Simulation summary

crystal  case  functional  remark  Rh 3d5/2 core-level binding energy (CLBE, Fermi-level reference, aligned to one measured peak) [eV]  rhodium 3d5/2 core-electron binding energy shift (ΔCEBE) from the same level in the substrate [eV]
bare Rh(111) surface  surface Rh atom (bonded to 9 Rh, and to 2 C of the adsorbate; 0.1 Å below the adsorbate-free surface's top heavy atom; one of 2 alike) beside intact adsorbed benzotriazole, coverage 1.01 × 10¹⁴ cm⁻²  RPBE ΔSCF on r²SCAN+rVV10 geometries  its lab check passed, but had no case like this  307.02  -0.20